{"compound": "W(NtBu)2(NMe2)2 adsorbed on Mo(110), with half a layer of O in threefold hollows (2×1)", "system": "non-dissociative adsorption, θ = 0.55 nm⁻²", "method": "r2SCAN+rVV10", "remark": "not checked against measurements", "ΔE_ads (negative means binding) [eV]": -2.45}
{"compound": "OH-terminated SiO2(101) (α-cristobalite, single silanols, 4.9 OH nm⁻²)", "system": "etch step (*O)SiF3 + PF5(g) → *OPF4 + SiF4(g) (PF5 breaking the last Si-O back bond; once the site has reacted with 2 HF), 1.63 nm² supercell", "method": "r2SCAN+rVV10", "E_HOMO (slab, before reaction, vs. vacuum) [eV]": -8.26, "energy of the lowest unoccupied state of the initial slab, referenced to vacuum [eV]": -1.62, "top of the slab's occupied states relative to vacuum at the end of the step, with any evolved gas removed [eV]": -8.16, "lowest unoccupied eigenvalue of the reacted slab, referenced to the vacuum level, with no gas-phase products present [eV]": -1.54}
{"compound": "molecule of O2 occupying an interstice of the amorphous In2O3 network", "system": "void-adjacent site where it sits as triplet O2 in charge state 0, neither O bonded to a metal, EF at the CBM, relative to O2 gas", "method": "r2SCAN", "remark": "a learned potential made the glass; not checked against measurements, and a related check on crystals missed; without dispersion; one site in one model", "ΔEf (charge 0) [eV]": 0.42}
{"compound": "two-atom system of uncharged N and O in free space", "system": "lowest-energy state found, μ > 0 for O(δ+) polarity", "method": "scalar-relativistic r2SCAN", "dipole moment μ at an interatomic distance of 0.6 Å [D]": -1.88, "dipole moment μ at an interatomic distance of 0.7 Å [D]": -1.93, "dipole moment μ at an interatomic distance of 0.8 Å [D]": 2.31, "dipole moment μ at an interatomic distance of 0.9 Å [D]": 1.02, "dipole moment μ at an interatomic distance of 1 Å [D]": 0.60}
{"compound": "SiH2 adsorbed on CoSi2(110) exposing both Co and Si atoms", "method": "RPBE//rev-vdW-DF2", "remark": "the same calculation in rev-vdW-DF2 missed its lab check", "formation energy ΔEf with respect to gaseous SiH4 and H2 [eV]": -0.38}
{"compound": "β-Si3N4(0001) with 6.0 NH2 and 6.0 NH per nm²", "system": "C atom (in C4H13N2Si; bonded to 3 H and N; one of 4 alike) of the adsorbed product of the step N-H* + SiH(NMe2)3 → N-SiH(NMe2)2* + HNMe2, coverage 0.67 per nm²", "method": "r2SCAN+rVV10", "remark": "the product may have lower forms", "shortest C–H bond length [Å]": 1.09, "largest bonded C–H distance [Å]": 1.10, "bonded C–N distance [Å]": 1.45, "height above the topmost non-hydrogen atom of the adsorbate-free surface [Å]": 4.1}
{"compound": "the aqueous cleavage of the Ga-N bond of [Ga(OH)3-NH2]⁻ (a cluster model of GaN in an alkali) by HCl", "system": "3 further explicit waters, etchant at 1 mol/L, its parts already together, a path on which the metal first binds the new group", "method": "LC-ωPBE-D3(BJ)/SMD//B3LYP-D4", "remark": "this method missed its lab check; the metal has fewer neighbors than in many solids, so may react far more easily than its film; the metal may hold too few waters; ωB97M-V's barriers on metals are below measured ones", "Gibbs free energy barrier at 25 °C (largest rise from the reactants or any preceding minimum) [kJ/mol]": 36.5, "decadic logarithm of the Eyring–Polanyi rate per bond in s⁻¹ at 25 °C with the pre-formed etchant complex at 1 mol dm⁻³": 6.4}
{"compound": "free-standing (011) slab of polar orthorhombic (Pca21) HfO2 with 8 cation layers", "system": "polar axis [001], coverage of 3 H2O per 37 Å² on each face, with 1 H⁺ per 37 Å² shifted from the positive face to the negative face", "method": "r2SCAN+rVV10", "remark": "not checked against measurements", "effective coordination number (ECN) in cation layer 1, counting from the positively polarised face": 6.4, "effective coordination number (ECN) in cation layer 2, counting from the positively polarised face": 6.9, "effective coordination number (ECN) in cation layer 3, counting from the positively polarised face": 6.8, "effective coordination number (ECN) in cation layer 4, counting from the positively polarised face": 6.8, "effective coordination number (ECN) in cation layer 5, counting from the positively polarised face": 6.8, "effective coordination number (ECN) in cation layer 6, counting from the positively polarised face": 6.8}
{"compound": "the sublimation 1/2 Ti2(C6H18N4Si)2(NMe2)4(s) → TiC10H30N6Si(g) (C6H18N4Si has SMILES CN(C)[Si]([N-2])(N(C)C)N(C)C)", "system": "molecular crystal, space group P-1, 1 formula unit per primitive cell", "method": "r2SCAN+rVV10//rev-vdW-DF2", "remark": "the same calculation in rev-vdW-DF2 missed its lab check on differences between like compounds", "static-lattice sublimation energy [kJ/mol]": 328.8, "enthalpy of sublimation at 298 K [kJ/mol]": 324.8}
{"compound": "amorphous indium gallium oxide with an atomic In:Ga ratio of 3:1", "system": "In atom (neighbours O at 2.05, 2.15, 2.19, 2.19, 2.35 and 2.64 Å; nearest metal Ga at 3.04 Å; 3.16 Å from the defect) at interstitial H (charge +1; as a hydroxyl; nearest metals In at 2.5 Å, In at 2.7 Å, In at 2.7 Å, Ga at 2.8 Å and Ga at 2.9 Å)", "method": "LAK on r2SCAN geometries", "remark": "such values missed their lab check, which had only other elements; a learned potential made the glass; includes a lasting rearrangement of the glass", "C_Q(¹¹⁵In) [MHz]": 326, "ηQ": 0.70}
{"compound": "solid Ga(CH2SiMe3)3 (CH2SiMe3 has SMILES C[Si](C)(C)[CH2-])", "system": "molecular crystal, P-1 symmetry, primitive-cell Z = 2, hypothetical structure with the In analogue as template", "method": "rev-vdW-DF2", "D_calc [g cm⁻³]": 1.206}
{"compound": "SiHBr3/MoSi2(110) (tetragonal phase, Mo/Si-terminated)", "method": "rev-vdW-DF2", "change in zero-point energy upon adsorption [eV]": -0.01, "q_Bader(ads) [e]": -0.77, "adsorbate-induced work function change, one adsorbate per 1.25 nm² [eV]": 0.27, "highest harmonic vibrational frequency of the adsorbate [cm^-1]": 2089}
{"compound": "SiHCl3 on Si(111) terminated by one H atom per surface Si atom", "system": "non-dissociative adsorption, θ = 0.87 nm⁻²", "method": "ωB97M-V//r2SCAN+rVV10", "remark": "not checked against measurements", "ΔE_ads (negative means binding) [eV]": -0.32}
{"compound": "aqueous cleavage of the Si-Si bond of SiH2(OH)-SiH2PH2 (a cluster model of phosphorus-doped silicon) by HF2⁻", "system": "3 additional explicit water molecules, 1 M etchant, associative mechanism", "method": "PBE0-D3(BJ)/SMD//B3LYP-D4", "remark": "this method missed its lab check; the change with temperature is unreliable", "lg(k/s⁻¹) per bond from Eyring theory at 80 °C and c(etchant) = 1 mol/L": 1.1}
{"compound": "pristine Ir(111)", "system": "C atom (in C14H17Ru; bonded to H and C, and to 2 Ir of the surface) of reacted Ru(EtCp)2 (split into C14H17Ru (on Ir) and H (on Ir)), surface coverage 0.98 nm⁻²", "method": "PBEsol ΔSCF on r2SCAN+rVV10 geometries", "remark": "not checked against measurements; other products may be lower", "EB(C 1s) + Φ(adsorbate-free surface) − EB(C 1s of C bonded to H, 2 C and Ru in gaseous Ru(EtCp)2, heavy neighbors at 1.43, 1.43 and 2.18 Å) [eV]": -0.39}
{"compound": "single Cu adatom on Ru(0001) with 0.25 ML Ge substituted into the top layer", "method": "PBEsol", "remark": "not checked against measurements; the added element's arrangement is assumed", "minimum activation energy for surface diffusion by hopping [eV]": 0.249}
{"compound": "adsorbed SiF3CH3 on the Ni-terminated (100) surface of δ-Ni2Si (axis convention b < a < c)", "method": "rev-vdW-DF2", "carbon–hydrogen bond length in the adsorbate [Å]": 1.10, "carbon–silicon bond length in the adsorbate [Å]": 1.83, "longest Si-F bond length in the adsorbate [Å]": 1.61}
{"compound": "parallel bilayer of CdI2-type PbCl2 on InSe in AbbA BcA stacking", "system": "stacking written from the bottom layer up, anion sites capitalized, lattice mismatch fully accommodated by strain", "method": "LDA", "remark": "not checked against measurements", "VBM relative to the vacuum level above [eV]": -5.959, "conduction band minimum relative to the top vacuum level [eV]": -4.588}
{"compound": "SiH3OC(CF3)(CHC(CF3)(O))* → SiH2OC(CF3)(CHC(CF3)(O))* + H* on Rh(211)", "method": "harmonic transition-state theory on rev-vdW-DF2", "remark": "this method missed its lab check on barriers; a much lower path may exist; it probably has a faster way to split; no saddle was found on the path; further bonds break past the saddle", "log10 of the forward rate constant in s⁻¹ at 200 °C": -7.5, "log10 of the forward rate constant in s⁻¹ at 300 °C": -3.5, "log10 of the forward rate constant in s⁻¹ at 400 °C": -0.7, "log10 of the site-normalized backward rate constant in s⁻¹ at unit coverages, 300 °C": -16.9, "log10 of the fraction of gas-phase collisions with the surface that lead to reaction at 300 °C": -1.7}
{"compound": "otherwise H-covered Ge(001)-2×1, with its top layer of Si", "system": "band of the bend of SiH bonded to Cl and two Ge (the higher in wavenumber of 2 such; one mode per cell) at the reacting site before the step Cl* + H* → HCl(g) (with both atoms from the first of two neighbouring top atoms that aren't dimerised (SiH-Cl and SiH-H); each site atom also has an outer H), 2.6 nm² supercell", "method": "PBEsol", "ν̃_harm [cm^-1]": 710}
{"compound": "4H-silicon carbide", "system": "Si-site As (AsSi), Wyckoff 2a site, 4-fold coordinated by C, mean neighbour distance 1.88 Å", "method": "r2SCAN with HSE06 band edges + a hydrogenic model with r2SCAN's band mass", "remark": "the host's gap may be too narrow; this method missed its lab check", "charge-state transition level (+1/0) referenced to the VBM [eV]": 3.09, "charge-state transition level (+1/0) under the CBM [eV]": 0.05, "experiment": "SiC (4H, P63mc): defect level below the conduction band 127 meV (for As, donor, cubic site)"}
{"compound": "the gas-phase dissociative electron attachment e⁻ + AsO → As + O⁻", "method": "B2GP-PLYP-D3(BJ)//ωB97X-D3(BJ)", "remark": "not checked against measurements", "thermochemical threshold at 0 K [eV]": 3.54}
{"compound": "gaseous n-C3F7I⁺", "system": "doublet, cation of: heptafluoro-1-iodopropane", "method": "ωB97X-D3(BJ)", "zero-point energy EZP [eV]": 1.060}
{"compound": "gas-phase reaction [MnI2]2 → 2 MnI2", "method": "a collision-limit estimate on r2SCAN-D4//PBE0-D3(BJ)", "remark": "not checked against measurements; a ground state's spin is unsure", "log10 of the upper-bound first-order rate constant (s⁻¹) in the high-pressure limit at 200 °C": 2.5, "log10 of the upper-bound first-order rate constant (s⁻¹) in the high-pressure limit at 300 °C": 5.3, "log10 of the upper-bound first-order rate constant (s⁻¹) in the high-pressure limit at 400 °C": 7.2}
{"compound": "wurtzite ZnO with Ca on 8.33% of the cation sites", "system": "stress-free, one quasi-random Zn44Ca4O48 cell, single domain", "method": "r2SCAN+rVV10", "remark": "not checked against measurements", "piezoelectric stress coefficient e33 [C m⁻²]": 1.50, "piezoelectric stress coefficient e31 [C m⁻²]": -0.66, "piezoelectric stress coefficient e15 [C m⁻²]": -0.50, "e31,f [C m⁻²]": -1.60}
{"compound": "nitrogen substituting for oxygen in amorphous InGaZnO4 with a low density of 5.53 g/cm³", "system": "at an O site originally bonded to Ga at 1.88 Å, Zn at 1.99 Å, Ga at 2.02 Å, In at 2.31 Å", "method": "HSE06", "remark": "a learned potential made the glass; not checked against measurements, and a related check on crystals missed; the RPA puts such levels lower in energy; one site in one model", "charge-state transition level (+1/−1) under the CBM [eV]": 0.79}
{"compound": "two-atom system of uncharged Ag and Ir in free space", "system": "CM-frame energies, classical scattering off the repulsive wall of the lowest electronic state found", "method": "scalar-relativistic ωB97M-V", "remark": "not checked against measurements", "momentum-transfer cross section at 100 eV [Å²]": 5.31, "momentum-transfer cross section at 300 eV [Å²]": 3.48, "momentum-transfer cross section at 1000 eV [Å²]": 2.05, "momentum-transfer cross section at 3000 eV [Å²]": 1.17}
{"compound": "gas-phase reaction MgEtCl → MgCl + Et", "method": "ωB97M-V//PBE0-D3(BJ)", "remark": "not checked against measurements", "bond dissociation enthalpy (BDE) at 298 K [kJ/mol]": 244.8, "ΔG (298 K, 1 bar) [kJ/mol]": 197, "ΔG (500 K, 1 bar) [kJ/mol]": 164, "ΔG (700 K, 1 bar) [kJ/mol]": 132}
{"compound": "gas-phase reaction Ru2Cl8 → 2 RuCl4", "method": "RPBE//PBE0-D3(BJ)", "remark": "not checked against measurements; a ground state's spin is unsure", "enthalpy change of dissociation at 298 K [kJ/mol]": 1.9}
{"compound": "W(CO)6 on unpassivated Cu2O(111)", "system": "non-dissociative adsorption, θ = 0.81 nm⁻²", "method": "ωB97M-V//r2SCAN+rVV10", "remark": "not checked against measurements; the surface is metastable, as it has a lower form; a bond of the surface opens", "ΔE_ads (negative means binding) [eV]": -1.34}
{"compound": "gaseous MoEtCl4⁻", "system": "triplet, anion of: tetrachloro(ethyl)molybdenum", "method": "ωB97M-V//ωB97X-D3(BJ)", "remark": "the singlet is spin-contaminated, so the true gap is probably about twice this", "S–T gap E_singlet − E_triplet (without ZPVE) [eV]": 0.36}
{"compound": "substrate-free film with 6 layers of cations cut parallel to (001) from a theta-phase Al2O3 crystal (C2/m)", "system": "indexed using lattice parameters 11.8, 2.9 and 5.6 Å, 2×1 simulation cell, 1 NH3 per 34 Å² added to each of the two surfaces", "method": "r2SCAN+rVV10", "remark": "not checked against measurements; sensitive to the arrangement of H", "abs. face-to-face vacuum-level offset [eV]": 0.00, "ionisation energy minus that of the adsorbate-free film (taken from the bulk valence band edge, mean of both sides) [eV]": -1.12}